formula	case	theory	remark	total electron impact ionisation cross-section at 10 eV [Å²]	total electron impact ionisation cross-section at 12 eV [Å²]	total electron impact ionisation cross-section at 15 eV [Å²]	total electron impact ionisation cross-section at 20 eV [Å²]	total electron impact ionisation cross-section at 30 eV [Å²]	total electron impact ionisation cross-section at 50 eV [Å²]
gaseous Ni(MeCp)(OH)	name: hydroxo(methylcyclopentadienyl)nickel	binary-encounter-Bethe (BEB) theory on Hartree-Fock orbitals with an ωB97M-V threshold	not checked against measurements; its ionization threshold is unsure; Hartree-Fock's electronic state may differ from DFT's	0.373	1.03	2.32	5.46	10.4	15.1
gaseous MoMeF2	name: difluoro(methyl)molybdenum	binary-encounter-Bethe (BEB) theory on Hartree-Fock orbitals with an ωB97M-V threshold	not checked against measurements; Hartree-Fock's electronic state may differ from DFT's	0.0914	0.274	0.859	2.46	5.31	7.90
gaseous Te(OH)(OEt)	name: ethoxo(hydroxo)tellurium	binary-encounter-Bethe (BEB) theory on Hartree-Fock orbitals with an ωB97M-V threshold	not checked against measurements	0.469	1.01	2.18	4.80	8.79	12.1
gaseous GeMe3Br	name: bromotrimethylgermane	binary-encounter-Bethe (BEB) theory on Hartree-Fock orbitals with an ωB97M-V threshold	not checked against measurements	0.0723	0.807	2.67	6.59	11.8	15.7
gaseous GaMe2(SMe)	name: (methanethiolato)dimethylgallium	binary-encounter-Bethe (BEB) theory on Hartree-Fock orbitals with an ωB97M-V threshold	not checked against measurements	0.273	1.13	2.66	6.33	11.2	15.0
gaseous In(O)H	name: hydridooxoindium	binary-encounter-Bethe (BEB) theory on Hartree-Fock orbitals with an ωB97M-V threshold	not checked against measurements	0.199	0.736	1.61	3.01	4.68	6.30
gaseous VOCl	name: chlorooxovanadium	binary-encounter-Bethe (BEB) theory on Hartree-Fock orbitals with an ωB97M-V threshold	not checked against measurements; Hartree-Fock's electronic state may differ from DFT's	0.0281	0.166	1.07	2.87	5.19	7.16
gaseous RuF(NH2)	name: amidofluororuthenium	binary-encounter-Bethe (BEB) theory on Hartree-Fock orbitals with an ωB97M-V threshold	not checked against measurements; its ionization threshold is unsure; Hartree-Fock's electronic state may differ from DFT's	0.0728	0.375	1.01	2.62	5.10	7.34
gaseous AlMe2(CH2tBu)	name: dimethyl(neopentyl)aluminium	binary-encounter-Bethe (BEB) theory on Hartree-Fock orbitals with an ωB97M-V threshold	not checked against measurements	0.148	0.668	2.56	7.84	15.3	21.3
gaseous Ga(O2CH)	name: (formato)gallium	binary-encounter-Bethe (BEB) theory on Hartree-Fock orbitals with an ωB97M-V threshold	not checked against measurements	0.0617	0.373	1.00	2.32	4.48	6.54
gaseous InH2(iPr)	name: dihydrido(isopropyl)indium	binary-encounter-Bethe (BEB) theory on Hartree-Fock orbitals with an ωB97M-V threshold	not checked against measurements	0.216	0.776	2.08	5.05	9.12	12.5
gaseous MoO2Cl(NEtMe)	name: chloro(ethylmethylamido)dioxomolybdenum	binary-encounter-Bethe (BEB) theory on Hartree-Fock orbitals with an ωB97M-V threshold	not checked against measurements; Hartree-Fock's electronic state may differ from DFT's	0.0582	0.309	1.28	4.91	10.9	16.5